[PET-OMat-S (machine-learned potential)] CoAl3 [P-1], neutral Al vacancy (site 5 of 7), 32-atom cell, Co-rich: energy of formation = 0.55 eV
[HSEsol] Ti2VMo2 [No. 166], (0001) face, 4.5 Å thick: electronic density of states near the Fermi level (within about 0.2 eV) = 0.712 states/eV per atom
[r2SCAN] Hf6BGe2 [P31m], Sc substituting for Hf (14-fold site), 1 in 18: lattice parameter along the a axis = 7.282 Å, cell length c = 3.573 Å, mean dopant–neighbour distance over the 2 closest atoms = 2.517 Å, relative change in volume per atom = 0.163 %
[HSE06] CrBr2 [P42/mnm], (001) surface, 5.6 Å film: calculated band gap = 1.47 eV
[r²SCAN+D3(BJ)-ATM] Ag10In3SnSb2 [No. 6], neutral O interstitial, supercell of 32 atoms: electronic density of states near the Fermi level (within about 0.4 eV) = 0.285 states/eV per atom
[WC] CrCo2 [No. 63], (010) face, 12.8 Å thick (remark: doubtful): calculated band gap = 0.00 eV
[HSE06] CoPd3 [No. 139], (100) face, 5.7 Å thick (remark: doubtful: it includes the strain energy of another functional's geometry): surface energy γ = 1.37 J/m^2
[HSE06] Ba2Ga3Al4Ge [P-4m2], neutral Ga-on-Al antisite (site 3 of 3), 40-atom cell: electronic density of states near the Fermi level (within about 0.4 eV) = 0.219 states/eV per atom